Calculated properties

crystal, space group, case, theory, average DOS within approximately ±0.2 eV of the Fermi level [states/eV per atom]
VB2, R-3m, on the lattice of CrB2, HSE12s+SOC, 0.098